[HSE06 on r2SCAN+rVV10 geometries] non-polar orthorhombic (Pbcn) ZrO2 with Sc on 6.25% of the cation sites and F on 3.12% of the anion sites, stress-free, one quasi-random Zr30Sc2O62F2 cell (remark: not checked against measurements): computed Eg (counting any defect levels) = 6.16 eV
[PBE0-D3(BJ)] gaseous Ag(EtCp): smallest Ag-C interatomic distance, central atom to ligand = 2.157 Å, maximum centre–ligand Ag–C bond distance = 3.501 Å, intrinsic atomic orbital charge on the central Ag = 0.48 e, q_Bader(Ag), central atom = 0.34 e
[PBE0-D3(BJ)] gaseous ScCl3(py), py: pyridine: smallest Sc-Cl interatomic distance, central atom to ligand = 2.299 Å, maximum centre–ligand Sc–Cl bond distance = 2.309 Å, distance from the central Sc to the ligand N atom = 2.229 Å, intrinsic atomic orbital charge on the central Sc = 1.24 e, q_Bader(Sc), central atom = 2.00 e
[RPBE] solute Cl at the coherent Rh(111)/Ru(0001) heterointerface, one solute atom per 0.75 nm², with Ru strained -0.6% and -0.6% to fit a 1:1 surface-cell match at 0° rotation (remark: the same calculation in r2SCAN missed its lab check; an idealized interface, with no sites tried inside the Ru; the conductor would break within itself first): solute-induced change in the work of separation per solute atom in the Rice-Wang model, solute on the Rh side after fracture (negative = embrittling) = -4.58 eV